Computed values

triclinic Ni1 Pt17 S36 [P-1]
functional: HSE06+D3
magnetic moment per atom: 0.00 μB per atom

hexagonal Cr1 Ni1 P2 [P6_3/mmc]
functional: DFT-r2SCAN
magnetic moment per atom: 0.00 μB per atom

trigonal C1 Co3 Cu5 [P-3m1]
functional: DFT-r2SCAN
magnetic moment per atom: 0.00 μB per atom

orthorhombic In1 Na1 Te1 [Pnma]
functional: DFT-r2SCAN
magnetic moment per atom: 0.00 μB per atom